{"compound": "BaPb₂Zn₃O₆", "space_group": "C2", "method": "PBEsol", "remark": "doubtful: the cell and its end members may not have kept one structure", "energy relative to the composition-weighted average of BaZnO₂ and PbZnO₂ in their P3121 forms [meV per atom]": -5.521}